Li2ZnSnTe4 [Pc] by r²SCAN+rVV10 → barycentre of the filled part of the Te 5s band referenced to the valence band edge Ev -10.58 eV, number of 5p electrons per tellurium atom in filled states 4.8, barycentre of the filled part of the Te 5p band referenced to the valence band edge Ev -1.79 eV